In<sub>2</sub>Al<sub>3</sub>As<sub>3</sub>P<sub>2</sub> in Imm2 was studied in PET-OMat-S (machine-learned potential) (remark: without LO-TO splitting), where its top zone-centre optical mode equals 405 1/cm.
Zr<sub>2</sub>Fe<sub>2</sub>Al intermetallic in Immm (+3% uniaxial strain along [100]) was studied in SevenNet-l3i5 (machine-learned potential) (remark: without LO-TO splitting), where its top zone-centre optical mode equals 297 1/cm.
Ga<sub>2</sub>AlPAs<sub>2</sub> in P3m1 was studied in DFT (PBEsol) (remark: without LO-TO splitting), where its top zone-centre optical mode equals 411 1/cm.
Within DFT (PBEsol), the indium gallium arsenide InGa<sub>3</sub>As<sub>4</sub> in Pmm2 (remark: without LO-TO splitting) is found to have a top zone-centre optical mode of 260 1/cm.
Within r2SCAN meta-GGA, the sodium titanium chloride Na<sub>2</sub>TiCl<sub>6</sub> in P-3m1 (remark: without LO-TO splitting) is found to have a top zone-centre optical mode of 350 1/cm.
Within HISS, V2Pt in Fmmm (remark: without LO-TO splitting) is found to have a top zone-centre optical mode of 321 1/cm.
Within r2SCAN meta-GGA, BaSrAgBi intermetallic in F-43m (+4.5% biaxial strain in the (111) plane, other dimensions held) (remark: without LO-TO splitting) is found to have a top zone-centre optical mode of 91 1/cm.
Within DFT (PBEsol), the rhenium aluminum silicide Re<sub>3</sub>Al<sub>2</sub>Si<sub>4</sub> in C2 (remark: without LO-TO splitting) is found to have a top zone-centre optical mode of 448 1/cm.
the beryllium cadmium telluride Be<sub>4</sub>CdTe<sub>5</sub> in I-4m2 (+1.6% uniaxial strain along [001], other dimensions held) was studied in PET-OMat-S (machine-learned potential) (remark: without LO-TO splitting), where its top zone-centre optical mode equals 498 1/cm.
Within PET-OMat-S+D3(BJ) (machine-learned potential), PSeCl in P3m1 (on the lattice of AsSeCl) (remark: without LO-TO splitting) is found to have a top zone-centre optical mode of 355 1/cm.
BaSeSO<sub>6</sub> in R3 (-0.8% biaxial strain in the (0001) plane) was studied in HSE06+D3 (remark: without LO-TO splitting), where its top zone-centre optical mode equals 1264 1/cm.
Within r2SCAN meta-GGA, Rb<sub>2</sub>RuO<sub>2</sub>Cl<sub>4</sub> in I4/mmm (on the lattice of Cs2RuO2Cl4) (remark: without LO-TO splitting) is found to have a top zone-centre optical mode of 911 1/cm.